{"formula": "perovskite CaTiO3 with 4 Sr for Ca and 4 Zr for Ti in 8 formula units", "case": "one quasi-random cell, stress-free, space group P1, pseudocubic axes a ≤ b ≤ c", "xc": "r2SCAN+rVV10", "remark": "not checked against measurements; the perovskite cell's tilts and polarity may come from its cation order", "largest deviation of a cell angle from 90° [degrees]": 0.1}